{"compound": "GaCoIrSc", "space_group": "No. 216", "method": "hybrid DFT (HSE06)", "E_form [eV atom⁻¹]": -0.7}